Task: estimate the r2SCAN+rVV10 result for free-standing GeO<sub>2</sub> in the rutile structure (P42/mnm, (110) slab, thickness = 6 cation layers) (2×1 in-plane supercell, bare slab, 2 Al replacing Ge plus 1 O vacancy in a 36 Å² cell, dopants in the topmost cation layer) (remark: this method missed its lab check).
Answer: E<sub>seg</sub> (referenced to the film center, negative if favorable) -0.549 eV per Al

Task: estimate the G0W0@ωB97X-D3(BJ)//ωB97X-D3(BJ) result for gaseous Sn(OAc)2 (name: bis(acetato)tin) (remark: not checked against measurements).
Answer: E<sub>B</sub> of occupied level 2 (numbered from the HOMO, degenerate levels grouped) 11.0 eV, E<sub>B</sub> of occupied level 3 (numbered from the HOMO, degenerate levels grouped) 11.3 eV, E<sub>B</sub> of occupied level 4 (numbered from the HOMO, degenerate levels grouped) 11.8 eV, E<sub>B</sub> of occupied level 5 (numbered from the HOMO, degenerate levels grouped) 14.0 eV, E<sub>B</sub> of occupied level 6 (numbered from the HOMO, degenerate levels grouped) 14.5 eV and E<sub>B</sub> of occupied level 7 (numbered from the HOMO, degenerate levels grouped) 14.5 eV

Task: estimate the r2SCAN+rVV10 result for one Cl atom on free-standing graphene with a divacancy whose 4 rim atoms are replaced by O (at its landing site).
Answer: harmonic wavenumber ν̃ of the highest-frequency guest mode (rigid membrane) 187 1/cm, ω<sub>harm</sub> of the guest (2nd highest mode, fixed sheet) 122 1/cm and 3rd largest harmonic wavenumber from the guest-only partial Hessian (sheet fixed) 114 1/cm

Task: estimate the RPBE on r2SCAN geometries result for rhenium interstitial in amorphous Ni<sub>50</sub>Zr<sub>50</sub> (largest interstitial voids as initial sites, relaxed, arithmetic mean over sites) (remark: the same calculation in r2SCAN missed its lab check; a learned potential made the glass; some hops end in hardly any well; other atoms move most in some hops; single hops understate the barrier to diffusion).
Answer: minimum single-hop barrier 0.93 eV

Q: What does BEEF-vdW on rev-vdW-DF2 geometries give for an ordered monolayer of the amine C8H19N (R-NH2 → RNH2*, R = octyl) on pristine GaN(10-10) (4.06 molecules/nm², 2 per cell) (remark: not checked against measurements; protons moved, so the layer isn't quite the equation's product)?
A: The reaction energy per molecule relative to the uncoated surface and gas-phase molecules (negative = favorable) is -2.06 eV.

Task: estimate the r²SCAN result for the Sb–Te complex (Sb<sub>Si</sub>–Te<sub>Si</sub>) in diamond cubic Si in Fd-3m, No. 227 (net spin moment: 1 μB for charge +2, 0 μB for charge +1) (remark: it has rearranged away from the named sites; the pair isn't bound at some charges; one vibration describes it poorly; from an extrapolated curve; such values missed their lab check).
Answer: S (q = +2, from the q = +1 geometry) 59

Q: What does HSE give for the Be–Ti complex (Be<sub>Si</sub>–Ti<sub>Si</sub>) in 4H-SiC (most favourable atomic arrangement for each defect charge) (remark: not checked against measurements)?
A: The lowest eigenvalue of the elastic dipole tensor in charge state -2, with the Fermi level at the VBM (positive for lattice expansion) is 4.4 eV, the second-largest principal value of the elastic dipole tensor P<sub>ij</sub> at q = -2 with the Fermi level at the valence band edge (positive sign for expansion) is 7.1 eV and the maximum principal elastic dipole, charge -2, E<sub>F</sub> − E<sub>VBM</sub> = 0 (positive for expansion) is 7.3 eV.

Q: What does r2SCAN on r2SCAN+rVV10 geometries give for a surface Ge atom (bonded to 3 Ge, and to Hf of the adsorbate; 0.4 Å below the adsorbate-free surface's top heavy atom) beside the adsorbed product of the step Hf(NMe2)3* → Hf(NMe2)2* + NMe2* (earlier: Hf(NMe2)4 dissociates at its bond to NMe2) on clean Ge(100)-p(2×2) with buckled dimers (adsorption density 0.78 nm⁻²) (remark: the product may have lower forms)?
A: The ground-state Bader charge of Ge is -0.34 e and the net Bader charge of the core-ionized germanium atom, core-hole charge included is -0.60 e.

Q: What does r²SCAN give for a Ga atom (neighbours O at 1.79, 1.82 and 1.89 Å; nearest metal Zn at 3.14 Å; 2.32 Å from the defect) with the most spin in its sphere at an O vacancy holding one H (charge 0; as H on metal; the missing O was bonded to 1 Ga and 2 Zn; nearest metals Zn at 1.6 Å, Zn at 2.0 Å, Ga at 2.3 Å, In at 3.1 Å and Ga at 3.4 Å) in amorphous In-Ga-Zn oxide (In:Ga:Zn = 5:1:3) (remark: not checked against measurements; a learned potential made the glass; it may ionize in a larger cell; this method's Ga and In couplings were 30 to 70% too small in two measured radicals; the isotropic part lacks core polarization; this form is never the stable one in HSE06)?
A: The A<sub>iso</sub>(⁶⁹Ga) is 1261 MHz, the gallium-69 principal hyperfine value of least magnitude is 1208 MHz, the principal value of A(⁶⁹Ga) with the second-largest magnitude is 1212 MHz and the ⁶⁹Ga hyperfine tensor eigenvalue of greatest magnitude is 1363 MHz.

Q: What does r2SCAN ΔSCF on HSE06 geometries give for a Hf atom (bonded to 2 H at 1.88 to 1.92 Å and 5 O at 2.01 to 2.33 Å; bonded to the added H; 1.4 Å into the amorphous HfO2 from the interface) at an O vacancy with added 2 H (charge -2; 1.1 Å into the amorphous HfO2 from the interface) in a stack of HfO<sub>2</sub> on SiO<sub>2</sub> (both amorphous) (remark: atoms' shifts narrowly missed their lab check; one small model of the interface; the frozen core made Hf's shifts 21% too large in test molecules)?
A: The ΔE<sub>B</sub>(Hf 4f) referenced to the average line position inside the a-HfO<sub>2</sub> layer without the defect is -1.66 eV.

Q: What does rev-vdW-DF2//r2SCAN+rVV10 give for the ligand transfer O* + Hhfac → O-H* + hfac*, which hands hfac to a top Ca atom (originally bonded to 5 O) on bare CaO(100) (1.37 nm² cell) (remark: not checked against measurements)?
A: The reaction energy relative to the separated reactants is -2.68 eV.

Task: estimate the HSE06 on r2SCAN geometries result for an O atom (bonded to 1 Ga and 2 Zn; to 1 Ga and 3 Zn without the defect; 2.46 Å from the defect) at an O vacancy (charge 0; the missing O was bonded to 2 In and 2 Zn; nearest metals In at 1.9 Å, In at 1.9 Å, Zn at 2.2 Å, Zn at 2.3 Å and Ga at 3.4 Å) in amorphous InGaZnO4 (cooled at 3 K/ps) (remark: such values missed their lab check; a learned potential made the glass).
Answer: nuclear quadrupole coupling constant C_Q of ¹⁷O 5.36 MHz